DFT results

| Formula | Space group | Case | Theory | Result |
|---|---|---|---|---|
| YPS | Pnma | - | r2SCAN meta-GGA | mean atomic volume 19.7 A^3/atom |
| gamma′-Ni₃Al | - | under uniaxial strain of +0.8% in the [111] direction | vdW-DF2 | mean atomic volume 12.1 A^3/atom |
| InGa₃Al₄N₂P₆ | Cm | - | r2SCAN meta-GGA | lattice parameter a 25.51 Å; cell length b 3.732 Å; unit-cell parameter c 6.518 Å; ρ 3.573 g/cc; average nearest-neighbor distance ⟨dNN⟩ 2.240 Å; β (conventional cell) 104.7 degrees |
| TaNbSn4 | I422 | +1.5% biaxial strain in the (110) plane | r2SCAN meta-GGA | near-Fermi-level density of states (DOS, window half-width ≈ 0.2 eV) 0.568 states/eV per atom; energy difference ΔE with respect to the unstrained lattice 7.203 meV per atom; mean biaxial stress (tension positive) 3.262 GPa |